Calculated properties

HSE06 hybrid DFT predicts that Mn on Ga's site in wurtzite GaN [P63mc] (charge 0, spin 2, about C3v symmetry, nucleus: N with 4 Ga at 1.94 to 1.95 Å, 4.92 Å from the atom with the most spin, mean of 6 alike) has a net p spin on the atom (in its PAW sphere) of 0.003 electrons.

RPBE predicts that the Cu adatom on fcc Cu(210) (ideal cut) (remark: not checked against measurements; this ideal face wouldn't be stable in equilibrium) has a formation energy (against the bulk) of -0.01 eV.

r²SCAN+rVV10 gives parallel-aligned bilayer H-MoTe2 during the sliding transition from AbA-BcB to AbA-CaC (under a vertical pressure of 1 GPa, sites lettered from the bottom, anions in capitals) (remark: not checked against measurements) a lattice constant (fixed at the lone layer's) of 3.536 Å, a change in the electrostatic potential step (vacuum above minus below) of 135.1 mV, a switchable 2D polarization (half the magnitude of the change in the vertical dipole per area) of 0.598 pC/m, a sliding barrier of 27.20 meV per unit cell, a sliding barrier per area of 2.512 meV/Å² and a peak interlayer shear stress of 620 MPa.

binary-encounter-Bethe (BEB) theory on Hartree-Fock orbitals with an ωB97M-V threshold gives gaseous Cu(acac)(PH3) (name: (acetylacetonato)(phosphine)copper) (remark: not checked against measurements; its ionization threshold is unsure; Hartree-Fock's electronic state may differ from DFT's) an electron-impact ionization rate coefficient (Maxwellian electrons, kT = 2 eV) of 6.5e-16 m³/s, an electron-impact ionization rate coefficient (Maxwellian electrons, kT = 3 eV) of 4.1e-15 m³/s, an electron-impact ionization rate coefficient (Maxwellian electrons, kT = 5 eV) of 2.4e-14 m³/s and an electron-impact ionization rate coefficient (Maxwellian electrons, kT = 10 eV) of 1.3e-13 m³/s.

HSE06 ΔSCF on HSE06+D3(BJ) geometries predicts that an Al atom (bonded to 5 O at 1.69 to 2.02 Å; 2.4 Å into the amorphous Al2O3 from the interface) in a stack of amorphous Al2O3 on monolayer WSe2 (remark: atoms' shifts narrowly missed their lab check; one small model of the interface; the frozen core made Al's shifts 12% off in test molecules) has a core-level Al 2p binding-energy shift (relative to the mean line inside the amorphous Al2O3) of -0.68 eV.

r²SCAN+rVV10 predicts that tetragonal (P42/nmc) ZrO2 doped with Sn on 6.25% of the cation sites, plus uncompensated vacancies on 3.12% of the O sites (stress-free, one quasi-random Zr30Sn2O62 cell) has a density of 6.103 g/cm³ and an effective polar phonon frequency of 225 cm-1.

HSE06 hybrid DFT gives Cu substituting for In in cubic In2O3 (charge +1, spin 3/2, on the In site with 6 O at a mean 2.18 Å, about C1 symmetry, nucleus: O with 1 Cu at 2.02 Å and 2 In at 2.26 to 2.37 Å, 2.02 Å from the atom with the most spin) (remark: the ground state is unsure) an isotropic ¹⁷O hyperfine coupling a of -27.7 MHz, an axial ¹⁷O hyperfine coupling b (A∥ = a + 2b) of -35.6 MHz, a quadrupole coupling eQVzz/h of ¹⁷O of -12.5 MHz, a field-gradient asymmetry η of 0.32, a net spin on the atom (in its Voronoi cell) of 0.864 electrons and a net s spin on the atom (in its PAW sphere) of 0.016 electrons.

r2SCAN meta-GGA predicts that an O atom (bonded to 2 Ga and 1 Zn; 3.83 Å from the defect) at an O vacancy holding one H (charge -1; as H on metal; the missing O was bonded to 1 Ga and 3 Zn; nearest metals Ga at 1.6 Å, Zn at 1.6 Å, Ga at 2.0 Å, Ga at 3.2 Å and Ga at 3.3 Å) in amorphous multicomponent oxide with In, Ga and Zn cations in a mole ratio of 1:3:2 (remark: such values missed their lab check; a learned potential made the glass; it may ionize in a larger cell; metals trap two of the electrons, and in HSE06 such forms are almost never as stable as charge +1) has a quadrupole coupling C_Q of ¹⁷O of 4.86 MHz and a field-gradient asymmetry η of 0.70.

r²SCAN on HSE06 geometries gives the B–H complex (B_{Si}–H_{i}) in β-Si3N4 (charge -1, spin 1/2, about C1 symmetry, nucleus: Si with 4 N at 1.73 to 1.76 Å, 2.63 Å from the atom with the most spin) (remark: this charge is never the stable one) a net spin on the atom (in its Voronoi cell) of -0.001 electrons.

DD-PBE0 on HSE06 geometries predicts that Fe on Ga's site in InGaZnO4 [P2/m] (Ga and Zn ordered in rows, charge 0, spin 5/2, about Cs symmetry, nucleus: Zn with 4 O at 1.97 to 2.00 Å, 3.32 Å from the atom with the most spin, mean of 2 alike) has a quadrupole coupling eQVzz/h of ⁶⁷Zn of -5.03 MHz and a net spin on the atom (in its Voronoi cell) of 0.007 electrons.

DFT-LDA gives a perovskite-type SrTiO3/CaHfO3 superlattice with (110) interfaces (1 and 1 cation planes in turn, stress-free, space group Ccc2) (remark: not checked against measurements) a calculated band gap of 3.06 eV.

r²SCAN on r²SCAN+rVV10 geometries predicts that a Si atom (bonded to H and N, and to 2 Ni of the surface) of intact adsorbed SiH3(NiPr2) on bare, unpassivated (110) NiAl (coverage 1.08 per nm²) (remark: partly dissociated, with a bond stretched by over 18%) has a Bader charge of Si (ground state) of 2.12 e, a Bader charge of Si (with the core hole, counting its charge) of 1.08 e and an adsorbate's gain of Bader electrons with the core hole (which overstates the charge transfer) of 1.56.